{"compound": "orthorhombic Al₂As₃Ga₂Sb", "space_group": "Fmm2, No. 42", "method": "GFN1-xTB (tight binding)", "volume [Å³ per atom]": 23.9}
{"compound": "monoclinic C₅Mo₆", "space_group": "C2/m, No. 12", "method": "LAK", "volume [Å³ per atom]": 11.7}